We ran DFT (PBEsol) on Ba-doped rock-salt CaO (4 Ba replacing Ca in 16 formula units) (SG P1, 1 SQS cell, unstressed, pc axes a ≤ b ≤ c) (remark: the same calculation in PBEsol on the r2SCAN+rVV10 structure missed its lab check) and found that its high-frequency dielectric constant along a is 4.14, its b-axis optical permittivity is 4.04 and its electronic (ion-clamped) permittivity along c is 4.04.
We ran DFT-LDA on perovskite-phase KTaO3 with Na occupying 1 of the K sites in 8 formula units (stress-free, space group Pm-3m, pseudocubic axes a ≤ b ≤ c) (remark: the same calculation in PBEsol on the r2SCAN+rVV10 structure missed its lab check) and found that its high-frequency dielectric constant along a is 5.44, its b-axis optical permittivity is 5.44 and its electronic (ion-clamped) permittivity along c is 5.44.
When anatase TiO2 with 1 In for Ti and 1 Cl for O in 16 formula units (lowest arrangement found, stress-free, space group Pm, the ideal anatase cell's axes a ≤ b) is calculated with DFT (PBEsol) (remark: the same calculation in PBEsol on the r2SCAN+rVV10 structure missed its lab check), the high-frequency dielectric constant along a is 6.67, the b-axis optical permittivity is 6.40 and the electronic (ion-clamped) permittivity along c is 6.10.
When the RP-type layered perovskite Ba4Ti3O10 ((001) film at -2% in-plane biaxial strain, SG Fmm2, lattice vectors along the undistorted RP cell, a ≤ b) is calculated with PBEsol on r2SCAN+rVV10 geometries (remark: this method missed its lab check), the high-frequency dielectric constant along a is 6.04, the b-axis optical permittivity is 6.04 and the electronic (ion-clamped) permittivity along c is 5.70.
When perovskite-phase BaZrO3 with Sn occupying 2 of the Zr sites in 8 formula units (one quasi-random cell, stress-free, space group Cmcm, pseudocubic axes a ≤ b ≤ c) is calculated with DFT (PBEsol) (remark: the same calculation in PBEsol on the r2SCAN+rVV10 structure missed its lab check; its symmetry isn't settled), the high-frequency dielectric constant along a is 4.85, the b-axis optical permittivity is 4.85 and the electronic (ion-clamped) permittivity along c is 4.83.
We ran DFT (PBEsol) on potassium- and Nb-codoped perovskite BaTiO3 (2 K for Ba, 2 Nb for Ti, 8 f.u.) (Cm structure, one quasi-random supercell, no external stress, pseudo-cubic axes a, b, c from shortest to longest) (remark: the same calculation in PBEsol on the r2SCAN+rVV10 structure missed its lab check) and found that its high-frequency dielectric constant along a is 6.00, its b-axis optical permittivity is 6.00 and its electronic (ion-clamped) permittivity along c is 5.63.
When perovskite (CaTiO3)_8 containing 1 Ca-site Na and 1 Ti-site Nb (SG P1, 1 SQS cell, unstressed, pc axes a ≤ b ≤ c) is calculated with DFT (PBEsol) (remark: the same calculation in PBEsol on the r2SCAN+rVV10 structure missed its lab check), the high-frequency dielectric constant along a is 6.12, the b-axis optical permittivity is 6.08 and the electronic (ion-clamped) permittivity along c is 5.99.
We ran PBEsol on r2SCAN+rVV10 geometries on perovskite SrTiO3 with 4 Ba for Sr and 4 Zr for Ti in 8 formula units (one quasi-random cell, stress-free, space group P1, pseudocubic axes a ≤ b ≤ c) (remark: this method missed its lab check) and found that its high-frequency dielectric constant along a is 5.30, its b-axis optical permittivity is 5.27 and its electronic (ion-clamped) permittivity along c is 5.23.
We ran PBEsol on r2SCAN+rVV10 geometries on rutile TiO2 with 1 Zn for Ti and 1 W for Ti in 16 formula units (lowest arrangement found, stress-free, space group Fmm2, the ideal rutile cell's axes a ≤ b) (remark: this method missed its lab check) and found that its high-frequency dielectric constant along a is 7.22, its b-axis optical permittivity is 7.22 and its electronic (ion-clamped) permittivity along c is 8.37.
We ran PBEsol on r2SCAN+rVV10 geometries on perovskite (CaTiO3)_8 containing 6 Ca-site Nd and 6 Ti-site Al (single SQS cell, stress σ = 0, SG Pm, pseudocubic setting with a ≤ b ≤ c) (remark: this method missed its lab check) and found that its high-frequency dielectric constant along a is 4.88, its b-axis optical permittivity is 4.90 and its electronic (ion-clamped) permittivity along c is 4.87.
When anatase-phase TiO2 in which 1 In and 1 V replace Ti atoms in a cell of 16 formula units (relaxed to zero stress, lowest-energy configuration sampled, SG P1, axes as in ideal anatase, a ≤ b) is calculated with PBEsol on r2SCAN+rVV10 geometries (remark: this method missed its lab check), the high-frequency dielectric constant along a is 6.68, the b-axis optical permittivity is 6.52 and the electronic (ion-clamped) permittivity along c is 6.16.
We ran PBEsol on r2SCAN+rVV10 geometries on perovskite-phase BaZrO3 with 1 magnesium substituted for zirconium and 1 oxygen vacancy for every 8 formula units (lowest-energy configuration found, zero stress, space group P4mm, pseudocubic axes with a ≤ b ≤ c) (remark: this method missed its lab check; its symmetry isn't settled) and found that its high-frequency dielectric constant along a is 4.75, its b-axis optical permittivity is 4.75 and its electronic (ion-clamped) permittivity along c is 4.77.
When rock-salt MgO with 2 Ga for Mg and 1 Mg vacancy in 16 formula units (lowest arrangement found, stress-free, space group I4/mmm, pseudocubic axes a ≤ b ≤ c) is calculated with PBEsol on r2SCAN+rVV10 geometries (remark: this method missed its lab check), the high-frequency dielectric constant along a is 3.29, the b-axis optical permittivity is 3.29 and the electronic (ion-clamped) permittivity along c is 3.35.
When perovskite SrZrO3 with 1 Sc_Zr and 1 Ta_Zr substitutions in 8 formula units (lowest-energy configuration found, zero stress, space group P-1, pseudocubic axes with a ≤ b ≤ c) is calculated with PBEsol on r2SCAN+rVV10 geometries (remark: this method missed its lab check), the high-frequency dielectric constant along a is 4.66, the b-axis optical permittivity is 4.69 and the electronic (ion-clamped) permittivity along c is 4.70.
We ran PBEsol on r2SCAN+rVV10 geometries on SrZrO3 in the perovskite structure with 1 H_i and 1 Zr-site Ga per 8 f.u. (minimum-energy configuration among those sampled, fully optimized, P1 symmetry, a ≤ b ≤ c in pseudocubic notation) (remark: this method missed its lab check) and found that its high-frequency dielectric constant along a is 4.61, its b-axis optical permittivity is 4.60 and its electronic (ion-clamped) permittivity along c is 4.54.
When a (101)-oriented TiO2/SnO2 superlattice in the rutile structure (1/3 cation-layer stacking, stress-free Pc structure, axes of the ideal rutile cell) is calculated with PBEsol on r2SCAN+rVV10 geometries (remark: this method missed its lab check), the high-frequency dielectric constant along a is 4.90, the b-axis optical permittivity is 4.98 and the electronic (ion-clamped) permittivity along c is 5.44.
We ran DFT (PBEsol) on a rutile TiO2 supercell (16 formula units) with 1 Y and 1 P substituting for Ti atoms (stress-free P1 cell, most stable atomic arrangement found, axes from the ideal rutile unit cell (a ≤ b)) (remark: the same calculation in PBEsol on the r2SCAN+rVV10 structure missed its lab check; the rutile cell can't hold a distortion that may lower it) and found that its high-frequency dielectric constant along a is 6.18, its b-axis optical permittivity is 6.25 and its electronic (ion-clamped) permittivity along c is 7.43.
We ran PBEsol on r2SCAN+rVV10 geometries on perovskite SrZrO3 with 1 Mg for Zr and 1 O vacancy in 8 formula units (lowest arrangement found, stress-free, space group P1, pseudocubic axes a ≤ b ≤ c) (remark: this method missed its lab check) and found that its high-frequency dielectric constant along a is 4.49, its b-axis optical permittivity is 4.48 and its electronic (ion-clamped) permittivity along c is 4.49.
We ran DFT-LDA on perovskite SrZrO3 with 1 In_Zr and 1 Ta_Zr substitutions in 8 formula units (lowest-energy configuration found, zero stress, space group P-1, pseudocubic axes with a ≤ b ≤ c) (remark: the same calculation in PBEsol on the r2SCAN+rVV10 structure missed its lab check) and found that its high-frequency dielectric constant along a is 4.62, its b-axis optical permittivity is 4.65 and its electronic (ion-clamped) permittivity along c is 4.66.
When perovskite-phase BaZrO3 with Si occupying 1 of the Zr sites in 8 formula units (stress-free, space group Cm, pseudocubic axes a ≤ b ≤ c) is calculated with PBEsol on r2SCAN+rVV10 geometries (remark: this method missed its lab check; its symmetry isn't settled), the high-frequency dielectric constant along a is 4.89, the b-axis optical permittivity is 4.89 and the electronic (ion-clamped) permittivity along c is 4.89.
When perovskite BaZrO3 with 1 Zn_Zr and 2 Ta_Zr substitutions in 8 formula units (lowest-energy configuration found, zero stress, space group P4/m, pseudocubic axes with a ≤ b ≤ c) is calculated with DFT (PBEsol) (remark: the same calculation in PBEsol on the r2SCAN+rVV10 structure missed its lab check), the high-frequency dielectric constant along a is 4.99, the b-axis optical permittivity is 4.97 and the electronic (ion-clamped) permittivity along c is 4.97.
When GdScO3 perovskite (film orientation: (111), biaxial strain: 0%, SG: P21/c, axes: pseudocubic, a ≤ b ≤ c) is calculated with PBEsol on r2SCAN+rVV10 geometries (remark: this method missed its lab check; functionals give different space groups), the high-frequency dielectric constant along a is 4.66, the b-axis optical permittivity is 4.94 and the electronic (ion-clamped) permittivity along c is 4.94.
When CaTiO3 in the perovskite structure with 1 H_i and 1 Ti-site In per 8 f.u. (minimum-energy configuration among those sampled, fully optimized, P1 symmetry, a ≤ b ≤ c in pseudocubic notation) is calculated with PBEsol on r2SCAN+rVV10 geometries (remark: this method missed its lab check), the high-frequency dielectric constant along a is 5.63, the b-axis optical permittivity is 5.52 and the electronic (ion-clamped) permittivity along c is 5.50.